Calculations on FePd in P4/nmm with r2SCAN meta-GGA yield a crystal density of 9.82 g/cc, a formation energy with respect to competing phases of 4 meV atom⁻¹, a cohesive energy E_c of 4.49 eV/atom and a density of states at the Fermi level of 0.61 per eV per atom.
With r2SCAN meta-GGA, we obtain for ZnSbTe in Pnma a crystal density of 5.73 g/cc, a formation energy with respect to competing phases of 232 meV atom⁻¹, a cohesive energy E_c of 2.24 eV/atom and a density of states at the Fermi level of 0.70 per eV per atom.
Calculations on LiAlC in R-3m with r2SCAN+rVV10 yield a crystal density of 2.48 g/cc, a formation energy with respect to competing phases of 8 meV atom⁻¹ and a cohesive energy E_c of 4.59 eV/atom.
Calculations on Ru₇Nb₃O₂₀ in Cmmm with r2SCAN meta-GGA yield a crystal density of 6.61 g/cc, a formation energy with respect to competing phases of 30 meV atom⁻¹, a cohesive energy E_c of 5.73 eV/atom and a density of states at the Fermi level of 0.20 per eV per atom.